First-principles data

compound  space group  case  theory  remark  result  experiment
Ba2MnSn2O7  P-421m  -  PBE+U  -  mean atomic volume 19 A^3/atom  -
LaB6  #221  under 6 GPa pressure  PBEsol  -  mean density of states in a window of roughly ±0.2 eV centred on E_F 0.122 states/eV per atom  -
Co2Cd2N  #65  -  PET-OMat-S (machine-learned potential)  not the ground state  Hill shear modulus 24.67 GPa; polycrystalline Young's modulus (Hill) 68.21 GPa; highest Gamma-point phonon wavenumber of the calculated cell 465.3 1/cm; Poisson's ratio (Voigt–Reuss–Hill average) 0.382; longitudinal sound speed in the polycrystalline material 3.901 km s⁻¹; polycrystalline transverse sound velocity 1.702 km s⁻¹  -
TaCoAl2  #119  -  PBEsol  -  E_f -0.2 eV per atom  -
Sb4S3Se3  -  atomically thin sheet, isotropic in-plane strain of -1%  PBE  doubtful  electron affinity χ 4.5 eV  -
Ba2SnTiO6  #225  under 3 GPa pressure  MACE-MPA-0 (machine-learned potential)  -  mean atomic volume 13 A^3/atom  -
GaAlSb2  P-4m2  at 2 GPa  PBE  without LO-TO splitting  highest Γ-point phonon frequency 329 1/cm  -
AlN  Fm-3m  -3% biaxial strain in the (001) plane  HSE06@PBE  -  calculated electronic band gap 5.8 eV  unstrained AlN (wurtzite, P63mc): band gap 6.2 eV (298 K)
Hg2SeTe  #156  -  Stillinger-Weber (force field)  -  Hill shear modulus 16.06 GPa; polycrystalline Young's modulus (Hill) 43.20 GPa; c11 68.78 GPa; c12 36.81 GPa; c13 33.33 GPa; c33 72.71 GPa  -
GeCSi10  #8  +3.38% shear, axes [010] and [001]  r2SCANh  -  calculated lowest direct bandgap 0.511 eV  -
Ta2HfNbV2C4  #6  -  PBE  -  E_f -0.6 eV per atom  -
TiZn2  #194  in the TiMn2 lattice  WC  doubtful  net magnetization 0.4 μ_B/atom  -
LaPb2TaO6  #12  (001)-plane biaxial strain: -3%  PBE  -  m_e* 0.37 m₀  -
GeCO4  #5  -  PBE  -  E_f -1.3 eV per atom  -
ZrTi5N6  #12  under uniaxial strain of +2.4% in the [100] direction  GFN1-xTB (tight binding)  -  E_strain 5.075 meV per atom; uniaxial tensile stress (negative in compression) 6.730 GPa  -
NbS2  -  atomically thin sheet, in the VS2 lattice  PBEsol  without LO-TO splitting  highest Γ-point phonon frequency 430 1/cm  -